Simulation summary

* Fe3Pd6Cu2 (C2/m): r2SCAN with spin–orbit coupling μ$_{orb}$ of Cu (spins ∥ [0.19 0 1]) 0.004 μ_B
* RhPdPt$_{2}$ intermetallic (R-3m): r2SCAN with spin–orbit coupling m$_{orb}$(Rh) for M ∥ c 0.068 μ_B, m$_{orb}$(Pd) for M ∥ c 0.036 μ_B, m$_{orb}$(Pt) for M ∥ c 0.076 μ_B, orbital magnetic moment of rhodium with spins along the a axis 0.033 μ_B, orbital magnetic moment of palladium with spins along the a axis 0.009 μ_B, orbital magnetic moment of platinum with spins along the a axis 0.103 μ_B
* yttrium iron silver carbide (Y$_{2}$FeAgC) (P4/mmm): r2SCAN with spin–orbit coupling m$_{orb}$(Ag) for M ∥ c -0.003 μ_B, orbital magnetic moment of iron with spins along the a axis 0.028 μ_B
* Ti$_{2}$NbCo$_{9}$ intermetallic (R-3m): r2SCAN with spin–orbit coupling m$_{orb}$(Ti) for M ∥ c -0.027 μ_B, orbital magnetic moment of titanium with spins along the a axis -0.032 μ_B
* Sc$_{5}$TiCo$_{6}$ intermetallic (Cmmm): r2SCAN with spin–orbit coupling orbital magnetic moment of titanium with spins along the a axis -0.017 μ_B, Ti orbital magnetic moment (spin quantization axis along b) -0.018 μ_B
* YZrFe10 (Pmmm): r2SCAN with spin–orbit coupling m$_{orb}$(Y) for M ∥ c -0.006 μ_B, m$_{orb}$(Zr) for M ∥ c -0.020 μ_B, Y orbital magnetic moment (spin quantization axis along b) -0.005 μ_B, Zr orbital magnetic moment (spin quantization axis along b) -0.021 μ_B
* Ni$_{4}$Ir$_{2}$Pt$_{3}$ intermetallic (C2/m): r2SCAN with spin–orbit coupling μ$_{orb}$ of Ir (spins ∥ [−0.08 0 1]) 0.042 μ_B, μ$_{orb}$ of Ir (spins ∥ [1 0 0.36]) 0.095 μ_B
* MgFePd2 (P4/mmm): r2SCAN with spin–orbit coupling m$_{orb}$(Fe) for M ∥ c 0.051 μ_B, m$_{orb}$(Pd) for M ∥ c 0.024 μ_B, orbital magnetic moment of iron with spins along the a axis 0.047 μ_B, orbital magnetic moment of palladium with spins along the a axis 0.023 μ_B